First-principles data

When C₇GeSi₈ (No. 156) (at 4 GPa) is calculated with GFN1-xTB (tight binding), the volume per atom is 12.4 A^3/atom. We ran PBE+D3(BJ) on MoSe₂Te₂W (No. 187) and found that its volume per atom is 21.8 A^3/atom.